Simulation summary

Compound; Space group; Functional; Product of resistivity and electron mean free path along the least favourable axis [×10⁻¹⁶ Ω m²]
Tl2SbSe3; C2/m; r2SCAN+rVV10; 951
intermetallic Mg₈CoGa₂; C2/m; r2SCAN meta-GGA; 24.7
Sc8Fe2Ag; Imm2; r2SCAN meta-GGA; 84.8
Nb5Ge3; I4/mcm; r2SCAN meta-GGA; 19.1
Sc5ZrAg4; P4/mmm; r2SCAN meta-GGA; 25.0
lanthanum gallium germanide La₂Ga₃Ge; Fmmm; r2SCAN meta-GGA; 30.9
intermetallic Sc₄Ni₂RhIn; R3̄m; r2SCAN meta-GGA; 41.4
intermetallic Nb₆MoRh; I4/mmm; r2SCAN meta-GGA; 15.8